First-principles data

formula, space group, system, method, remark, result, experimental value
Na2AlH5, "P4/mmm, No. 123", "+3.6% (110) biaxial strain, out-of-plane dimension fixed", LDA, -, calculated band gap 1.35 eV, -
Cs2LiIrO6, "Fm-3m, No. 225", -, MACE-MPA-0 (machine-learned potential), -, elastic constant C11 16.44 GPa; elastic constant C12 37.71 GPa; elastic constant C44 16.24 GPa, -
In3GaP3As, "Cm, No. 8", in the unit cell of In3GaP3Sb, r²SCAN, -, calculated smallest direct gap 0.436 eV, -
KAg3CdC6N6, "P312, No. 149", -, MS1, -, electron effective mass 0.61 m_e, -
CrFe5Zn2, "I4/mmm, No. 139", -, r²SCAN, doubtful: it relaxed to a cell whose proportions differ from the given one's by over 8%; without LO-TO splitting, highest zone-center phonon 293 cm-1, -
RbTlSc2Se4, "P-6m2, No. 187", -, SevenNet-0 (machine-learned potential), -, elastic constant C44 16.56 GPa; Poisson's ratio (Hill average) 0.300; longitudinal speed of sound in a polycrystal 3.466 km/s; transverse speed of sound in a polycrystal 1.852 km/s; elastic Debye temperature 204.4 K, -
Mo2Co3Al, Cmmm, -, MACE-MPA-0 (machine-learned potential), -, lowest optical phonon at the zone centre (negative if imaginary) 69.85 cm⁻¹, -
SrYMg4Pd2, "Amm2, No. 38", -, GGA-PBEsol, -, formation energy -0.46 eV/atom, -
Co4Sn, "R-3m, No. 166", -, PET-OMat-S (machine-learned potential), -, shear modulus (Hill average) 33.87 GPa; Young's modulus (Hill average) 93.82 GPa; elastic constant C11 159.8 GPa; elastic constant C12 114.2 GPa; elastic constant C13 114.9 GPa; elastic constant C33 236.7 GPa, -
CuIrBr6, "C2/m, No. 12", in the unit cell of CuIrCl6, rev-vdW-DF2, -, density of states within about 0.2 eV of the Fermi level 0.774 states/eV per atom, -
beta-W, -, -, MACE-MPA-0 (machine-learned potential), -, shear modulus (Hill average) 81.85 GPa; Young's modulus (Hill average) 224.5 GPa; elastic constant C11 494.2 GPa; elastic constant C12 190.2 GPa; elastic constant C44 52.67 GPa; Poisson's ratio (Hill average) 0.372, "W (Im-3m): Young's modulus 400 GPa (wire), Poisson's ratio 0.29 (wire); W (bcc, Im-3m): shear modulus 152 GPa"
U4B3C5, "Pmm2, No. 25", [100] axis strained uniaxially by +3.6%, r²SCAN, -, volume 11.8 Å³/atom, -
Na2InH5, P4/mmm, -, LDA, -, volume 13.7 Å³/atom, -
Ag3InP2O8, "C2/m, No. 12", "+3% (001) biaxial strain, out-of-plane dimension fixed", MACE-MPA-0 (machine-learned potential), -, "energy relative to the unstrained cell 13.32 meV/atom; mean in-plane stress, positive in tension 4.944 GPa", -
Ca2CdPBi, "Cmc21, No. 36", -, evGW@r2SCAN, -, calculated band gap 1.27 eV, -
UPt2Al3, "P6/mmm, No. 191", -, MACE-MPA-0 (machine-learned potential), not the ground state, lowest optical phonon at the zone centre (negative if imaginary) 55.19 cm⁻¹, -
Sc4In3N7, "I4/mmm, No. 139", under 3 GPa, r²SCAN, -, change in volume -1.438 %, -
Cd2SSe, "C2/m, No. 12", -, LDA, -, calculated band gap 0.00 eV, -
UWN4, "P4/mmm, No. 123", +1.5% (001) biaxial strain, GGA-PBEsol, without LO-TO splitting, highest zone-center phonon 714 cm-1, -
CuAu-ordered CuInS2, "P-4m2, No. 115", -, WC, -, calculated band gap 0.00 eV, "CuInS2 (chalcopyrite, I-42d): band gap 1.53 eV (300 K)"
CoNi3Ge2, P4mm, +2.4% biaxial strain in the (001) plane, LAK, -, "density of states within about 0.2 eV of the Fermi level 0.737 states/eV per atom; energy relative to the unstrained cell 10.30 meV/atom; mean in-plane stress, positive in tension 5.378 GPa", -
EuFCl, P4/nmm, "+2% uniaxial strain along [001], other dimensions held", r2SCANh, -, magnetic moment 2.33 μB/atom, -
HfNb3O8, R-3m, -, rSCAN, -, density of states within about 0.4 eV of the Fermi level 0.803 states/eV per atom, -
Ba2Si3O8, "P21, No. 4", -1.5% (001) biaxial strain, GW (G₀W₀@PBEsol), -, calculated smallest direct gap 6.772 eV, -